{"compound": "atomic P adsorbate on the Sc-terminated ScSi (010) facet", "system": "b > a > c, P at 1.7 atoms nm⁻², global-minimum site", "method": "rev-vdW-DF2", "Δz of P from the topmost clean-surface atoms (positive outward) [Å]": 1.40, "nearest-neighbor P–Si distance [Å]": 2.21, "AIM atomic charge q_P [e]": -1.50}
{"compound": "silicon", "space_group": "#227", "system": "substitutional N solute on the Si site at a coherent (111) twin boundary, q = 0, impurity together with the carrier it contributes, as at high dopant concentration", "method": "DFT-r2SCAN", "magnetic moment of N at the site nearest the fault plane [μB]": 0.06, "magnetic moment of the nitrogen atom at a site remote from the fault plane [μB]": 0.06}
{"compound": "Pb-doped InAs (F-43m, 2.8×10²⁰ cm⁻³, 1.56% of In sites substituted)", "system": "without spin-orbit coupling, r2SCAN+rVV10 cell size and shape kept as before doping, periodically spaced neutral dopants", "method": "LAK on r²SCAN geometries", "remark": "not checked against measurements", "calculated bandgap of the undoped material [eV]": 0.589}
{"compound": "amorphous In-Ga-Zn-O (In:Ga:Zn = 1:3:6)", "system": "O atom (bonded to 2 Ga and 2 Zn; 3.55 Å from the defect) at interstitial H (charge -1; as a hydroxyl; nearest metals Ga at 2.3 Å, Zn at 2.3 Å, Zn at 2.6 Å, Zn at 2.7 Å and Zn at 2.8 Å)", "method": "DFT-r2SCAN", "remark": "not checked against measurements; a learned potential made the glass; metals trap two of the electrons, and in HSE06 such forms are almost never as stable as charge +1; without the cell's charged background, about 0.2 eV higher per unit of positive charge; with the core hole its sign may differ", "initial-state ΔBE(O 1s) vs. the O mean in the defect-free film [eV]": 0.03, "O 1s BE shift (initial state only, same atom, defective minus pristine) [eV]": 0.08}
{"compound": "In-Zn-O in the amorphous phase (In:Zn at. ratio 1:5)", "system": "O atom (bonded to 4 Zn at 1.87 to 2.19 Å), quenched structure 6, no defects", "method": "HSE06 on r²SCAN geometries", "remark": "such values missed their lab check; a learned potential made the glass", "oxygen-17 quadrupolar coupling C_Q [MHz]": 3.19}
{"compound": "otherwise bare (001) surface of tetragonal β-Mo2N-type W2N with adsorbed CH4", "system": "not dissociated, surface concentration 0.68E14 cm-2", "method": "rev-vdW-DF2", "remark": "the same calculation in r2SCAN+rVV10 missed its lab check; the surface is metastable, as it has a lower form", "E_ad (negative values indicate attraction to the surface) [eV]": -0.19}
{"compound": "substitutional C on the O site in an a-HfO2/a-SiO2 stack between TiN(001) electrodes with an excess of 1.7 O per nm²", "system": "in the electrode's outer plane at interface 2 (with the amorphous SiO2), at a site bonded to 1 Si + 1 Ti, 8.6×10¹³ per cm²", "method": "DFT-HSE06", "remark": "one site in one model; the defect moves or rebonds away from this site", "Bader charge on C [e]": -0.97}
{"compound": "bare Cu(100)", "system": "band of the Mo-O stretch of O bonded to two Cu and Mo (one mode per cell) at the reacting site after the step MoO2Cl2 → MoO2Cl* + Cl*, 1.0 nm² cell", "method": "rev-vdW-DF2", "remark": "not checked against measurements; the product may have lower forms", "surface-normal component of the infrared intensity per cell [km/mol]": 0.2}
{"compound": "Ru(10-10) with a terrace O coverage of 1.1 nm⁻²", "system": "etch step *RuO2 + *O → RuO3(g) (the Ru is an adatom, and takes O from the terrace), 0.92 nm² supercell", "method": "r²SCAN+rVV10", "remark": "not checked against measurements; its electronic state is in doubt; r2SCAN+rVV10's magnetism here may be an artefact", "reaction energy with the separated products as the final state [eV]": 7.58, "reaction energy with the adsorbed products as the final state [eV]": 0.64, "reaction energy of the product desorption step [eV]": 6.93}
{"compound": "La2Si2O7 in non-crystalline form", "system": "reaction Si-O + H2S → Si-SH + H-O of one molecule with one Si-O bond, TS structure for a 1.66 Å scissile bond chosen as representative, where the attacked silicon has 4 O ligands and the leaving oxygen binds 2 Si at 118° to the bond", "method": "r²SCAN+rVV10", "remark": "a learned potential made the glass; other bonds change too; the highest of 2 saddles; a higher saddle may lie on the way", "Bader effective charge of the Si being attacked [e]": 3.06, "QTAIM charge of the leaving O atom [e]": -1.50, "Bader effective charge of the S atom originating from the molecule [e]": -0.64, "Bader charge of the transferred hydrogen [e]": 0.66}
{"compound": "CH3C(CH)OH adsorbate on NiAl(100), Al-terminated", "method": "optB88-vdW//rev-vdW-DF2", "remark": "the same calculation in rev-vdW-DF2 missed its lab check; some starts fell apart, so it may be short-lived", "formation energy taking CH4(g), H2O(g) and H2(g) as reference states [eV]": 1.90}
{"compound": "Si-O bond breaking by F⁻(aq) in SiO2 modeled as a Si(OH)2F-OSi(OH)3 cluster", "system": "associative attack at 1 molar etchant, with 2 more water molecules included explicitly", "method": "PBE0-D3(BJ)/SMD//B3LYP-D4", "remark": "this method missed its lab check", "ΔG‡(25 °C, largest rise from reactants or any earlier minimum) [kJ/mol]": 64.6, "log10 of the Eyring rate constant per bond (s⁻¹) at 25 °C and 1 M etchant": 1.5}
{"compound": "single-silanol-terminated (101) surface of α-cristobalite SiO2 with a hydroxyl density of 4.9 nm⁻²", "system": "etch step (*O)SiCl3 + HCl(g) + H2O(g) → *OH + H2O(g) + SiCl4(g) (HCl breaking the last Si-O back bond, with H2O as the proton's relay; once the site has reacted with 2 HCl), cell area 1.63 nm²", "method": "r²SCAN+rVV10", "remark": "the saddle covers only a later part of the step; the saddle covers only part of the step", "ZPE(TS) − ZPE(separated reactants) [eV]": 0.23}
{"compound": "SiH3I + AlH3 → SiH4 + AlH2I (gas-phase ligand exchange)", "method": "ωB97M-V//ωB97X-D3(BJ)", "remark": "not checked against measurements", "ΔH‡ (298 K, singlet path, vs. separated reactants) [kJ/mol]": 8.3}
{"compound": "boron nitride", "space_group": "#216", "system": "complex of a substitutional Mg impurity at the B site and interstitial H, charge -2, atom: N with 3 B at 1.46 to 1.52 Å and 1 Mg at 1.85 Å, 1.9 Å from the defect", "method": "PBEsol ΔSCF on r²SCAN geometries", "remark": "such values missed their lab check", "N 1s core-electron binding energy shift (ΔCEBE) relative to the pristine lattice [eV]": -3.07}
{"compound": "adsorbate-free GaN(10-10)", "system": "ordered monolayer of the phosphonic acid C7H9O3P (R-PO(OH)2 → RPO3H* + H*, R = benzyl, H* on a surface anion), 3.04 molecules/nm², 1 per cell", "method": "rev-vdW-DF2", "remark": "this kind of calculation missed its lab check; such changes were mostly too negative; protons moved, so the layer isn't quite the equation's product", "work function shift ΔΦ on coating (vacuum-level step, excluding band bending) [eV]": 0.66}